Simulation summary

Within r2SCAN meta-GGA, gadolinium oxycarbonate (Gd2O2(CO3)) [Cmcm] is found to have a mean Bader basin volume (Gd) of 14.5 Å³, a mean Bader basin volume (C) of 3.3 Å³ and a mean Bader basin volume (O) of 13.8 Å³.